DFT results

When IrZn2Si (space group P63/mmc) is calculated with DFT-r2SCAN, the plasma frequency is 5.78 eV, the rms Fermi velocity is 10.8 ×10⁵ m/s, the resistivity times mean free path is 16.6 ×10⁻¹⁶ Ω m², the lowest plasma frequency is 2.73 eV, the highest plasma frequency is 6.81 eV and the resistivity times mean free path along best axis is 12.1 ×10⁻¹⁶ Ω m².
When Ti2AuO (space group Cmcm, no. 63) is calculated with DFT-r2SCAN, the plasma frequency is 2.93 eV, the rms Fermi velocity is 2.65 ×10⁵ m/s, the resistivity times mean free path is 17.0 ×10⁻¹⁶ Ω m², the lowest plasma frequency is 1.68 eV, the highest plasma frequency is 3.55 eV and the resistivity times mean free path along best axis is 12.2 ×10⁻¹⁶ Ω m².
When Y2Pd3PtGe4 (space group P-4m2, no. 115) is calculated with DFT-r2SCAN, the plasma frequency is 4.87 eV, the rms Fermi velocity is 5.64 ×10⁵ m/s, the resistivity times mean free path is 12.4 ×10⁻¹⁶ Ω m², the lowest plasma frequency is 3.96 eV, the highest plasma frequency is 5.27 eV and the resistivity times mean free path along best axis is 10.7 ×10⁻¹⁶ Ω m².
We ran DFT-r2SCAN on AgAu8Ga6 (space group R-3, no. 148) and found that its plasma frequency is 6.49 eV, its rms Fermi velocity is 10.5 ×10⁵ m/s, its resistivity times mean free path is 12.8 ×10⁻¹⁶ Ω m², its lowest plasma frequency is 6.37 eV, its highest plasma frequency is 6.56 eV and its resistivity times mean free path along best axis is 12.4 ×10⁻¹⁶ Ω m².
We ran DFT-r2SCAN on TiAuGa2 (space group P4/mmm, no. 123) and found that its plasma frequency is 4.88 eV, its rms Fermi velocity is 5.56 ×10⁵ m/s, its resistivity times mean free path is 12.6 ×10⁻¹⁶ Ω m², its lowest plasma frequency is 4.72 eV, its highest plasma frequency is 5.18 eV and its resistivity times mean free path along best axis is 10.8 ×10⁻¹⁶ Ω m².
When V12FeAl3 (space group Pmmm, no. 47) is calculated with DFT-r2SCAN, the plasma frequency is 2.44 eV, the rms Fermi velocity is 1.72 ×10⁵ m/s, the resistivity times mean free path is 15.6 ×10⁻¹⁶ Ω m², the lowest plasma frequency is 2.27 eV, the highest plasma frequency is 2.68 eV and the resistivity times mean free path along best axis is 12.9 ×10⁻¹⁶ Ω m².
We ran DFT-r2SCAN on ScAu2Al (space group P6_3/mmc, no. 194) and found that its plasma frequency is 4.07 eV, its rms Fermi velocity is 4.78 ×10⁵ m/s, its resistivity times mean free path is 15.5 ×10⁻¹⁶ Ω m², its lowest plasma frequency is 3.39 eV, its highest plasma frequency is 4.37 eV and its resistivity times mean free path along best axis is 14.3 ×10⁻¹⁶ Ω m².
When Y6In2Al (space group P-62m, no. 189) is calculated with DFT-r2SCAN, the plasma frequency is 2.87 eV, the rms Fermi velocity is 3.77 ×10⁵ m/s, the resistivity times mean free path is 24.3 ×10⁻¹⁶ Ω m², the lowest plasma frequency is 1.02 eV, the highest plasma frequency is 4.77 eV and the resistivity times mean free path along best axis is 9.26 ×10⁻¹⁶ Ω m².